Computed values

osmium diantimonide (Pnnm), temperature: 300 by r²SCAN -> four-phonon scattering fraction for heat-carrying modes at 300 K from the Boltzmann transport equation with r2SCAN 6 %, κ-weighted median phonon MFP (r2SCAN, BTE, 300 K) 62.7 nm
Li2SnBi (Fm-3m) by r2SCAN+rVV10 -> E_form -0.34 eV/atom